Computed values

Zr (P63/mmc), Re migration by the vacancy mechanism, on Zr's site, paired with a vacancy of Zr | PBEsol on r2SCAN geometries (remark: not checked against measurements) | migration energy in the (001) plane 1.12 eV | upper limit on the migration energy for diffusion in all three dimensions 1.31 eV | highest transition-state energy among the impurity hops, referenced to the ground-state impurity–vacancy complex 1.12 eV | impurity–vacancy binding energy (positive if attractive) 0.36 eV
α-cristobalite SiO2(101) with 4.9 single silanols per nm², reaction O-Co(C5H5)* + H2 → O-CoH* + CpH (co-reactant's ligand exchange; following O-H* + CoCp2 → O-Co(C5H5)* + CpH; the grafted Co is bonded to one O and one OH of the surface), 1.63 nm² cell | transition-state theory on ωB97M-V//r2SCAN+rVV10 (remark: r2SCAN+rVV10 missed its lab check on barriers; a spin crossing wasn't calculated; its electronic state is in doubt; the products lie above the transition state; the reference surface isn't in its lowest form) | common logarithm of the barrier-crossing frequency per free site, in s⁻¹, from the gas at 1 Torr and 100 °C -9.1 | common logarithm of the barrier-crossing frequency per free site, in s⁻¹, from the gas at 1 Torr and 200 °C -6.5 | common logarithm of the barrier-crossing frequency per free site, in s⁻¹, from the gas at 1 Torr and 300 °C -4.8 | common logarithm of the barrier-crossing frequency per free site, in s⁻¹, from the gas at 1 Torr and 400 °C -3.6